Compound & Space group & System & Functional & Remark & Result \\
\hline
C$_{8}$H$_{7}$CuO$_{2}$S & Pc, #7 & p-type carriers & HSE06 + SOC & - & Seebeck coefficient at 600 K (doping 1e+18 per cm³) 547 μV/K; Seebeck coefficient at 600 K (doping 1e+19 per cm³) 348 μV/K; Seebeck coefficient at 600 K (doping 1e+20 per cm³) 151 μV/K \\
YAgO$_{2}$ & P6$_{3}$/mmc, #194 & electrons in the conduction band & HSE06 + SOC & - & Seebeck coefficient at 600 K (doping 1e+21 per cm³) -56 μV/K \\
Rb2Au3Tl & Pmma & holes & HSE06 + SOC & - & Seebeck coefficient at 600 K (doping 1e+21 per cm³) 6 μV/K \\
ordered Ga$_{0.5}$Al$_{0.5}$Sb$_{0.5}$As$_{0.5}$ & R3m, #160 & p-type carriers & HSE06 + SOC & - & Seebeck coefficient at 600 K (doping 1e+18 per cm³) -30 μV/K; Seebeck coefficient at 600 K (doping 1e+19 per cm³) 156 μV/K; Seebeck coefficient at 600 K (doping 1e+20 per cm³) 126 μV/K \\
AsTe & P$\bar{3}$m1, #164 & electrons in the conduction band & r²SCAN + SOC & The undoped crystal's own electrons and holes change the coefficient by 10 μV/K or more up to 10²⁰ per cm³ at 300 K, up to 10²⁰ at 600 K and up to 10²⁰ at 900 K, and the second set's often at heavier doping and lower temperature too. Those values hang on the overlap, and on giving electrons and holes the same relaxation time. r2SCAN can close a real gap & Seebeck coefficient at 600 K (doping 1e+18 per cm³) -25 μV/K; Seebeck coefficient at 600 K (doping 1e+19 per cm³) -34 μV/K \\
LiCaN & Pnma & holes & HSE06 + SOC & - & Seebeck coefficient at 600 K (doping 1e+18 per cm³) 806 μV/K; Seebeck coefficient at 600 K (doping 1e+19 per cm³) 608 μV/K; Seebeck coefficient at 600 K (doping 1e+20 per cm³) 412 μV/K; Seebeck coefficient at 600 K (doping 1e+21 per cm³) 230 μV/K \\
ordered MgTe$_{0.8}$Se$_{0.2}$ & P3m1, #156 & p-type carriers & r²SCAN + SOC & - & Seebeck coefficient at 600 K (doping 1e+18 per cm³) 504 μV/K; Seebeck coefficient at 600 K (doping 1e+19 per cm³) 311 μV/K; Seebeck coefficient at 600 K (doping 1e+20 per cm³) 169 μV/K; Seebeck coefficient at 600 K (doping 1e+21 per cm³) 87 μV/K \\
ZrP2 & Pnma & electrons & HSE06 + SOC & - & Seebeck coefficient at 600 K (doping 1e+20 per cm³) -3 μV/K \\
SnSb$_{2}$Te$_{4}$ & R$\bar{3}$m, #166 & p-type carriers & r²SCAN + SOC & The undoped crystal's own electrons and holes change the coefficient by 10 μV/K or more up to 10¹⁸ per cm³ at 300 K, up to 10¹⁹ at 600 K and up to 10²⁰ at 900 K, and the second set's often at heavier doping and lower temperature too. Those values hang on the gap, and on giving electrons and holes the same relaxation time. r2SCAN usually makes a gap too narrow. HSE06 gives these bands a gap of 0.12 eV & Seebeck coefficient at 600 K (doping 1e+18 per cm³) 119 μV/K; Seebeck coefficient at 600 K (doping 1e+19 per cm³) 242 μV/K; Seebeck coefficient at 600 K (doping 1e+20 per cm³) 197 μV/K; Seebeck coefficient at 600 K (doping 1e+21 per cm³) 67 μV/K \\
C8 N8 Ni2 W1 & No. 140 & hole carriers & r²SCAN + SOC & The undoped crystal's own electrons and holes change the coefficient by 10 μV/K or more up to 10¹⁸ per cm³ at 900 K, and the second set's often at heavier doping and lower temperature too. Those values hang on the gap, and on giving electrons and holes the same relaxation time. r2SCAN usually makes a gap too narrow & Seebeck coefficient at 600 K (doping 1e+21 per cm³) 63 μV/K \\
La3AgGeS7 & P63 & electrons & HSE06 + SOC & - & Seebeck coefficient at 600 K (doping 1e+21 per cm³) -61 μV/K \\
Cs$_{3}$Ta(O$_{2}$)$_{4}$ & I$\bar{4}$2m, #121 & electrons in the conduction band & HSE06 + SOC & - & Seebeck coefficient at 600 K (doping 1e+18 per cm³) -692 μV/K; Seebeck coefficient at 600 K (doping 1e+19 per cm³) -494 μV/K; Seebeck coefficient at 600 K (doping 1e+20 per cm³) -299 μV/K; Seebeck coefficient at 600 K (doping 1e+21 per cm³) -126 μV/K \\
YBiO$_{3}$ & R3c, #161 & p-type carriers & HSE06 + SOC & - & Seebeck coefficient at 600 K (doping 1e+18 per cm³) 798 μV/K; Seebeck coefficient at 600 K (doping 1e+19 per cm³) 600 μV/K; Seebeck coefficient at 600 K (doping 1e+20 per cm³) 401 μV/K; Seebeck coefficient at 600 K (doping 1e+21 per cm³) 206 μV/K \\
BaBi$_{2}$O$_{6}$ & Fddd, #70 & p-type carriers & HSE06 + SOC & - & Seebeck coefficient at 600 K (doping 1e+18 per cm³) 750 μV/K; Seebeck coefficient at 600 K (doping 1e+19 per cm³) 552 μV/K; Seebeck coefficient at 600 K (doping 1e+20 per cm³) 357 μV/K; Seebeck coefficient at 600 K (doping 1e+21 per cm³) 188 μV/K \\
Mg$_{2}$Ir$_{5}$SiB$_{2}$ & P4/mbm, #127 & p-type carriers & HSE06 + SOC & - & Seebeck coefficient at 600 K (doping 1e+21 per cm³) 4 μV/K \\
Ba$_{3}$Ga$_{2}$Sb$_{4}$ & C2/m, #12 & electrons in the conduction band & r²SCAN + SOC & The undoped crystal's own electrons and holes change the coefficient by 10 μV/K or more up to 10²⁰ per cm³ at 300 K, up to 10²⁰ at 600 K and up to 10²¹ at 900 K, and the second set's often at heavier doping and lower temperature too. Those values, of which some even have their sign reversed, hang on the overlap, and on giving electrons and holes the same relaxation time. r2SCAN can close a real gap. HSE06 gives these bands no gap & Seebeck coefficient at 600 K (doping 1e+19 per cm³) -1 μV/K \\
Bi$_{2}$Ge$_{3}$Te$_{6}$ & R$\bar{3}$m, #166 & p-type carriers & HSE06 + SOC & - & Seebeck coefficient at 600 K (doping 1e+18 per cm³) 184 μV/K; Seebeck coefficient at 600 K (doping 1e+21 per cm³) 79 μV/K \\
Sr$_{3}$In$_{4}$Pb & Cmcm, #63 & electrons in the conduction band & r²SCAN + SOC & The undoped crystal's own electrons and holes change the coefficient by 10 μV/K or more up to 10²¹ per cm³ at 300 K, up to 10²¹ at 600 K and up to 10²¹ at 900 K, and the second set's often at heavier doping and lower temperature too. Those values, of which some even have their sign reversed, hang on the overlap, and on giving electrons and holes the same relaxation time. r2SCAN can close a real gap. HSE06 gives these bands no gap & Seebeck coefficient at 600 K (doping 1e+18 per cm³) 2 μV/K; Seebeck coefficient at 600 K (doping 1e+19 per cm³) 2 μV/K; Seebeck coefficient at 600 K (doping 1e+20 per cm³) -1 μV/K \\
BaAgVS$_{4}$ & P2$_{1}$/m, #11 & electrons in the conduction band & HSE06 + SOC & - & Seebeck coefficient at 600 K (doping 1e+18 per cm³) -712 μV/K; Seebeck coefficient at 600 K (doping 1e+19 per cm³) -514 μV/K; Seebeck coefficient at 600 K (doping 1e+20 per cm³) -320 μV/K; Seebeck coefficient at 600 K (doping 1e+21 per cm³) -147 μV/K \\
Li8Pb3 & R-3m & holes & HSE06 + SOC & - & Seebeck coefficient at 600 K (doping 1e+21 per cm³) 4 μV/K \\
27R-SiC & R3m & holes & r²SCAN + SOC & - & Seebeck coefficient at 600 K (doping 1e+20 per cm³) 297 μV/K; Seebeck coefficient at 600 K (doping 1e+21 per cm³) 120 μV/K \\
NbNiTe$_{5}$ & Cmcm, #63 & p-type carriers & r²SCAN + SOC & The undoped crystal's own electrons and holes change the coefficient by 10 μV/K or more up to 10²¹ per cm³ at 300 K, up to 10²¹ at 600 K and up to 10²¹ at 900 K, and the second set's often at heavier doping and lower temperature too. Those values, of which some even have their sign reversed, hang on the overlap, and on giving electrons and holes the same relaxation time. r2SCAN can close a real gap. HSE06 gives these bands no gap & Seebeck coefficient at 600 K (doping 1e+18 per cm³) -1 μV/K; Seebeck coefficient at 600 K (doping 1e+19 per cm³) -1 μV/K; Seebeck coefficient at 600 K (doping 1e+20 per cm³) -2 μV/K; Seebeck coefficient at 600 K (doping 1e+21 per cm³) -2 μV/K \\
6H-CdI$_{2}$ & P3m1, #156 & electrons in the conduction band & HSE06 + SOC & - & Seebeck coefficient at 600 K (doping 1e+18 per cm³) -606 μV/K; Seebeck coefficient at 600 K (doping 1e+19 per cm³) -409 μV/K; Seebeck coefficient at 600 K (doping 1e+20 per cm³) -218 μV/K; Seebeck coefficient at 600 K (doping 1e+21 per cm³) -80 μV/K \\
YInF$_{6}$ & Fm$\bar{3}$m, #225 & p-type carriers & HSE06 + SOC & - & Seebeck coefficient at 600 K (doping 1e+18 per cm³) 885 μV/K; Seebeck coefficient at 600 K (doping 1e+19 per cm³) 686 μV/K; Seebeck coefficient at 600 K (doping 1e+20 per cm³) 488 μV/K; Seebeck coefficient at 600 K (doping 1e+21 per cm³) 290 μV/K \\
ThCr$_{2}$B$_{6}$ & Immm, #71 & p-type carriers & HSE06 + SOC & - & Seebeck coefficient at 600 K (doping 1e+18 per cm³) 10 μV/K; Seebeck coefficient at 600 K (doping 1e+19 per cm³) 10 μV/K; Seebeck coefficient at 600 K (doping 1e+20 per cm³) 10 μV/K; Seebeck coefficient at 600 K (doping 1e+21 per cm³) 9 μV/K \\
Zr2CuGe4 & Cmcm & holes & r²SCAN + SOC & The undoped crystal's own electrons and holes change the coefficient by 10 μV/K or more up to 10²¹ per cm³ at 300 K, up to 10²¹ at 600 K and up to 10²¹ at 900 K, and the second set's often at heavier doping and lower temperature too. Those values hang on the overlap, and on giving electrons and holes the same relaxation time & Seebeck coefficient at 600 K (doping 1e+18 per cm³) 9 μV/K; Seebeck coefficient at 600 K (doping 1e+19 per cm³) 9 μV/K; Seebeck coefficient at 600 K (doping 1e+20 per cm³) 9 μV/K; Seebeck coefficient at 600 K (doping 1e+21 per cm³) 3 μV/K \\
LiB$_{6}$C & Amm2, #38 & p-type carriers & HSE06 + SOC & - & Seebeck coefficient at 600 K (doping 1e+18 per cm³) 505 μV/K; Seebeck coefficient at 600 K (doping 1e+19 per cm³) 311 μV/K; Seebeck coefficient at 600 K (doping 1e+20 per cm³) 157 μV/K; Seebeck coefficient at 600 K (doping 1e+21 per cm³) 116 μV/K \\
Bi$_{3}$ScS$_{6}$ & P2$_{1}$/m, #11 & electrons in the conduction band & HSE06 + SOC & - & Seebeck coefficient at 600 K (doping 1e+21 per cm³) -29 μV/K \\
ZrAs$_{2}$ & Pnma, #62 & electrons in the conduction band & r²SCAN + SOC & The undoped crystal's own electrons and holes change the coefficient by 10 μV/K or more up to 10²¹ per cm³ at 300 K, up to 10²¹ at 600 K and up to 10²¹ at 900 K, and the second set's often at heavier doping and lower temperature too. Those values hang on the overlap, and on giving electrons and holes the same relaxation time. r2SCAN can close a real gap. HSE06 gives these bands no gap & Seebeck coefficient at 600 K (doping 1e+19 per cm³) -14 μV/K; Seebeck coefficient at 600 K (doping 1e+20 per cm³) -17 μV/K \\
α-GeTe & R3m, #160 & electrons in the conduction band & HSE06 + SOC & - & Seebeck coefficient at 600 K (doping 1e+18 per cm³) -518 μV/K; Seebeck coefficient at 600 K (doping 1e+19 per cm³) -347 μV/K; Seebeck coefficient at 600 K (doping 1e+20 per cm³) -190 μV/K; Seebeck coefficient at 600 K (doping 1e+21 per cm³) -122 μV/K \\
Ba$_{3}$Ge$_{2}$N$_{2}$ & P2$_{1}$/m, #11 & electrons in the conduction band & HSE06 + SOC & - & Seebeck coefficient at 600 K (doping 1e+21 per cm³) -6 μV/K \\
Bi$_{2}$Sn$_{3}$Te$_{2}$S$_{4}$ & R$\bar{3}$m, #166 & electrons in the conduction band & r²SCAN + SOC & The undoped crystal's own electrons and holes change the coefficient by 10 μV/K or more up to 10¹⁹ per cm³ at 300 K, up to 10¹⁹ at 600 K and up to 10²⁰ at 900 K, and the second set's often at heavier doping and lower temperature too. Those values, of which some even have their sign reversed, hang on the gap, and on giving electrons and holes the same relaxation time. r2SCAN usually makes a gap too narrow. HSE06 gives these bands a gap of 0.12 eV & Seebeck coefficient at 600 K (doping 1e+19 per cm³) -3 μV/K \\